DFT results

## OH-terminated α-cristobalite SiO2(101) bearing 4.9 single Si–OH groups per square nanometer, O atom (in a molecule with no bond to the surface; bonded to C; accepting 2 H bonds from O) of intact adsorbed 2,2,6,6-tetramethyl-3,5-heptanedione (enol), surface coverage 0.61 nm⁻²
r2SCAN ΔSCF on r2SCAN+rVV10 geometries results
remark: its lab check passed, but had no case like this
binding energy Eb of the oxygen 1s level with respect to the vacuum level of the surface without adsorbates (calibrated to one measured line): 537.77 eV
ΔBE(O 1s) vs. the substrate peak: -0.21 eV
O 1s core-level shift excluding final-state screening, relative to the same line of the substrate: 0.44 eV
ΔBE_final(O 1s) vs. substrate peak: -0.65 eV